Simulation summary

[LDA] IrRh5Pt2Al8 (Fmmm) (remark: doubtful: it includes the strain energy of another functional's geometry): formation energy from the elements = -1.05 eV per atom
[r²SCAN+D3(BJ)] monoclinic Hf3VS4Se4 (Pm): formation energy from the elements = -1.50 eV per atom
[r2SCAN] triclinic ruthenium tetraphosphide: formation energy from the elements = -0.53 eV per atom
[HSE06] BeZn3Se4 (R3m): formation energy from the elements = -0.85 eV per atom